DFT results

Compound & Symmetry & System & Functional & Ionization energy [eV] \\
\hline
tetragonal sodium praseodymium oxide NaPrO$_2$ & I4$_1$/amd & (001) face, d$_{slab}$ = 5.4 Å & TASK & 1.12 \\
RbLi2F3 & Immm & (100) surface, 9.6 Å film & DFT (PBEsol) & 6.85 \\